DFT results

Compound & Space group & System & Theory & Remark & Result & measured \\
\hline
GeSb2SeTe3 & R3m & two-dimensional (2D) nanosheet, thickness 1 layer & rev-vdW-DF2 & doubtful & ionization energy 5.25 eV & - \\
Ca4BiSbO & Cmcm & - & rSCAN & - & electron effective mass 0.23 electron masses & - \\
W2MoS6 & - & Bi substituting for W (BiW) (site 1 of 2) in a sheet, 25% Bi-doped & DFT (PBEsol) & - & work function 5.58 eV & - \\
PdFe3 & Fm-3m & (110) surface, 8.3 Å film & DFT (PBEsol) & - & work function 4.84 eV & - \\
Be8SbTe7 & Fmm2 & two solute atoms near each other & PBE+D3(BJ) & doubtful: it includes the strain energy of another functional's geometry & interaction energy of the pair (negative for attraction) -0.055 eV & - \\
niobium digermanide (NbGe2) & P6_222 & (0001) slab, 11.4 Å thick film & DFT (PBE) & - & surface energy 1.74 J/m² & - \\
BaSrHf6O12 & R3m & - & LAK & doubtful: it includes the strain energy of another functional's geometry & energy of mixing from BaHf3O6 and SrHf3O6 in the R3m structure 8.416 meV/atom & - \\
WMoS3Te & P3m1 & Sb substituting for W (SbW) (next to 3 S and 3 Te), site fraction 1/6 & optB88-vdW & doubtful: it includes the strain energy of another functional's geometry & substitution energy 4.22 eV & - \\
Al5P4As & I-4m2 & S substituting for P (site 1 of 2), 1 in 12 & DFT (PBEsol) & - & lattice constant a 3.892 Å; lattice constant c 27.55 Å; mean distance from the doped site to its 4 nearest neighbours 2.430 Å; change in volume per atom -0.604 % & - \\
tetragonal silver indium selenide(110) surface & - & 8.8 Å thick film & PBE+D3(BJ) & - & ionization energy 5.62 eV & - \\
Cd2HgCl6 & - & neutral missing Cd atom (VCd) in a sheet, 27-atom cell, μi = μi(pure element) & MACE-MPA-0 (machine-learned potential) & - & formation energy 3.43 eV & - \\
NbPt2(010) surface & Immm & 8.0 Å thick film & DFT (PBE) & - & surface energy 2.59 J/m² & - \\
AlN & F-43m & (110) surface, 9.3 Å film & HSE06 hybrid DFT & - & electron affinity 2.59 eV & AlN (phase not stated): electron affinity = 1.9 eV (clean surface, approximate) \\
molybdenum (Mo) & Im-3m & (001) slab, 12.6 Å thick film & DFT (PBEsol) & - & work function 3.93 eV & work function = 4.4 eV (single crystal, (001) face) \\
CdHgZnS3 & P3m1 & - & DFT (PBEsol) & - & theoretical widest gap near the Fermi level 0.350 eV; theoretical gap between filled and empty levels 0.350 eV & - \\
Zn2CdS3 & Cmc21 & (100) surface, 5.9 Å film & DFT (PBE) & - & electron affinity 3.82 eV & - \\